First-principles data

[B3LYP-D4/C-PCM with 12 explicit outer waters] aqueous species Zr(H3SiO4)(OH)4(H2O)⁻, octahedral, singlet, ligand bound by 1 O, protonated at O ×3; ligand, in any protonation state: silicate: mean Zr–O_ligand bond distance = 2.085 angstrom, ⟨r(Zr–O_OH)⟩ = 2.084 angstrom, mean Zr–O(H2O) bond length = 2.393 angstrom, hydrogen-bond number N_HB (donor: solute, acceptor: outer waters) = 7, number of solute–outer water hydrogen bonds with the solute as acceptor = 7